Calculated properties

r2SCAN+D3(BJ) gives Mo1 S2 Se2 W1 (space group #6) a mean electron effective mass of 0.64 electron masses.
LDA predicts that the (010) surface of TlAlPAs (space group Pm) (6.2 Å film) has an ionization potential of 5.29 eV.